| Compound | Symmetry | System | Method | Result |
|---|---|---|---|---|
| CuCoPd<sub>2</sub>As<sub>2</sub> | P-4m2 | - | TM | density of states within about 0.2 eV of the Fermi level 0.646 states/eV per atom; spin polarisation near the Fermi level 23.27 %; largest spin moment on one atom 0.659 μB |
| PbSc<sub>2</sub>RuO<sub>6</sub> | R3 | under biaxial strain of -1% in the (0001) plane | r²SCAN | density of states within about 0.2 eV of the Fermi level 0.158 states/eV per atom; spin polarisation near the Fermi level -100 %; largest spin moment on one atom 1.265 μB; energy relative to the unstrained cell 2.089 meV/atom; mean in-plane stress, positive in tension -2.595 GPa |
| Sr<sub>2</sub>Cd<sub>3</sub>O<sub>5</sub> | Cmmm | - | PBEsol | density of states within about 0.2 eV of the Fermi level 0.125 states/eV per atom |
| MoCuAl<sub>2</sub> | P4/mmm | - | MS2 | density of states within about 0.2 eV of the Fermi level 0.394 states/eV per atom; mean Fermi velocity 4.718 10⁵ m/s; spin polarisation near the Fermi level 32.41 %; largest spin moment on one atom 0.482 μB |
| LaCu<sub>4</sub>Pd | F-43m | lattice fixed to that of LaPt<sub>4</sub>Pd | revTPSS | density of states within about 0.2 eV of the Fermi level 0.708 states/eV per atom |
| Nb<sub>4</sub>N<sub>5</sub> | I4/m | +1.5% strain applied along the [100] axis | HSE06 | density of states within about 0.2 eV of the Fermi level 0.160 states/eV per atom; energy relative to the unstrained cell 3.872 meV/atom; uniaxial stress, positive in tension 7.329 GPa |
| VTaCSe2 | P3m1 | +1.5% biaxial strain in the (11-20) plane, other dimensions held | r²SCAN+D3(BJ) | density of states within about 0.2 eV of the Fermi level 0.230 states/eV per atom; energy relative to the unstrained cell 4.049 meV/atom; mean in-plane stress, positive in tension 2.576 GPa |
| rock salt InTe | - | -3% strain applied along the [111] axis | HSE06 | density of states within about 0.2 eV of the Fermi level 0.447 states/eV per atom; mean Fermi velocity 9.960 10⁵ m/s; energy relative to the unstrained cell 2.710 meV/atom; uniaxial stress, positive in tension -0.676 GPa |
| TiSnS<sub>2</sub>Te<sub>2</sub> | P3m1 | - | rVV10 | density of states within about 0.2 eV of the Fermi level 0.531 states/eV per atom; shear modulus (Hill average) 9.09 GPa; Young's modulus (Hill average) 24.67 GPa; elastic constant C11 58.35 GPa; elastic constant C12 22.13 GPa; elastic constant C13 20.96 GPa |
| CaAg<sub>2</sub> | Imma | under biaxial strain of +1.5% in the (010) plane | BEEF-vdW | density of states within about 0.2 eV of the Fermi level 0.380 states/eV per atom; energy relative to the unstrained cell 3.088 meV/atom; mean in-plane stress, positive in tension 1.357 GPa |
| Zr<sub>2</sub>RuRh | Fm-3m | - | HSE06 | density of states within about 0.2 eV of the Fermi level 0.726 states/eV per atom; mean Fermi velocity 4.364 10⁵ m/s |
| Rh<sub>4</sub>TiAl<sub>5</sub> | P4/mmm | lattice fixed to that of Rh<sub>4</sub>CuAl<sub>5</sub> | r²SCAN | density of states within about 0.2 eV of the Fermi level 0.278 states/eV per atom |